vacuum-separated Hf0.5Zr0.5O2 (101) slab containing 6 cation planes and constructed from the tetragonal structure (space group P42/nmc), indexed with a = 3.6 Å, b = 3.6 Å, c = 5.2 Å, alternating Hf/Zr layers, coverage of 2 H2O per 45 Å² surface cell on each side / r2SCAN+rVV10 (remark: not checked against measurements; sensitive to the arrangement of H) / effective CN in cation plane 1, counted from the surface of higher vacuum energy: 5.8 / effective CN in cation plane 2, counted from the surface of higher vacuum energy: 6.3 / effective CN in cation plane 3, counted from the surface of higher vacuum energy: 6.5 / effective CN in cation plane 4, counted from the surface of higher vacuum energy: 6.5 / effective CN in cation plane 5, counted from the surface of higher vacuum energy: 6.4 / effective CN in cation plane 6, counted from the surface of higher vacuum energy: 5.8
amorphous InGaZnO4 with a low mass density of 5.53 g cm⁻³, Ga atom (bonded to 5 O; 3.28 Å from the defect) at an O vacancy holding one H (charge +1; as H on metal; the missing O was bonded to 3 In and 1 Ga; nearest metals Ga at 1.9 Å, In at 2.5 Å, In at 2.5 Å, In at 2.6 Å and Ga at 3.3 Å) / DFT-r2SCAN (remark: such values missed their lab check; a learned potential made the glass) / C_Q (e²qQ/h) of ⁷¹Ga: 11.8 MHz / asymmetry parameter of the nuclear quadrupole interaction: 0.63
α-cristobalite SiO2(101) surface with a single-silanol density of 4.9 nm⁻², reaction O-MoCl4* + NH3 → O-MoCl3(NH2)* + HCl (co-reactant's ligand exchange; following O-H* + MoCl5 → O-MoCl4* + HCl; the grafted Mo is bonded to one O of the surface), 1.63 nm² supercell / HSE06-D3(BJ)//r2SCAN+rVV10 with a ωB97M-V cluster correction (remark: r2SCAN+rVV10 missed its lab check on barriers) / forward reaction barrier from the adsorbed state: 1.37 eV / energy of the transition state above the separated reactants: -0.06 eV / Ea,rev (from adsorbed products): 0.20 eV / overall reaction barrier, maximum energy rise from any state to a subsequent state, including product desorption: 1.68 eV
SiHCl3 adsorbed on hydroxylated bixbyite Y2O3(111), with 3.1 bridging OH per nm², coverage 0.52 per nm², intact / RPBE-D3//r2SCAN+rVV10 (remark: not checked against measurements; at best metastable, as a reacted form is lower in r2SCAN+rVV10) / adsorption energy (negative if bound): -1.59 eV
bare Ir(111), surface Ir atom (bonded to 9 Ir, and to Ga of the adsorbate; level with the adsorbate-free surface's top heavy atom; one of 2 alike) beside reacted GaCl3 (split into Cl2Ga (on Ir) and Cl (on Ir)), coverage 0.98 per nm² / RPBE ΔSCF on r2SCAN+rVV10 geometries (remark: its lab check passed, but had no case like this; other products may be lower) / Ir 4f7/2 binding energy (referenced to the Fermi level, calibrated to one measured line): 60.26 eV / ΔEB(Ir 4f7/2) relative to the substrate line: -0.55 eV
interstitially O-doped 31° (-5 -3 4)/(-3 2 1) asymmetric GB in theta-phase CuAl2, site at rank 29 of 88 in descending stability according to a machine-learned interatomic potential, solute atoms per area 0.91 nm⁻² / r2SCAN + Landauer transport (remark: this method missed its lab check on pure metals' clean boundaries) / additional specific resistance due to the solute: 0.042 fΩ m² / RA product: 1.04 fΩ m² / mean electron reflection probability for incidence from the (-5 -3 4) grain: 50.4 % / mean electron reflection probability for incidence from the (-3 2 1) grain: 48.9 % / ballistic Landauer conductance per unit area: 0.4769 ×10¹⁵ S/m²
interstitial H in amorphous In-Ga-Zn oxide (In:Ga:Zn = 2:1:2), Fermi level at the conduction band minimum, against ½H2 / DD-PBE0 (remark: a learned potential made the glass; the activation energy is too high, to judge by measurements) / standard deviation over samples of the lowest formation energy plus long-range migration barrier, charge +1: 0.13 eV
gaseous SiMeF2, name: difluoro(methyl)silicon / ωB97M-V//ωB97X-D3(BJ) / Si 3p character of the orbital vacated on vertical ionization: 42 % / Si 3s character of the orbital vacated on vertical ionization: 24 % / F 2p character of the orbital vacated on vertical ionization: 12 % / C 2p character of the orbital vacated on vertical ionization: 9 % / fraction of the vertically ionized orbital outside the occupied free-atom shells: 7 % / root-mean-square radius of the orbital emptied on vertical ionisation: 1.6 angstrom